Calculated properties

## BN (F-43m), recoiling B atom, bonded to 4 N, 184-atom cell at 0 K, kicked along [1 1 0.17], 28° from pointing at a bonded neighbour, on a line that passes 0.3 Å from the B atom 2.5 Å ahead, one trajectory after a recoil of 51.4 eV
PBEsol on r2SCAN geometries results
remark: not checked against measurements
stored defect energy after relaxation: 14.05 eV

## indium phosphide (InP) (F-43m), P PKA, PKA bonded to 4 In, 144-atom supercell, T = 0 K, recoil about 3° off [100] and 52° from the direction to a bonded neighbor, impact parameter 1.9 Å with the In atom 4.5 Å ahead
r2SCAN molecular dynamics results
remark: not checked against measurements
total formation energy of the relaxed defects left by a recoil of 10.9 eV: 5.86 eV
total formation energy of the relaxed defects left by a recoil of 11.9 eV: 6.03 eV